DFT results

CaZn10Al2 (111) surface in Fmmm | r²SCAN | adsorption energy of whole CO2 in r2SCAN: -0.66 eV